Computed values

PET-MAD-S 1.6 (machine-learned potential) run on ordered In₁.₅Ga₀.₅S₂Te in Cm, neutral Sᵢ, 30 atoms per supercell, pure elements as reference finished: E_f = 0.2 eV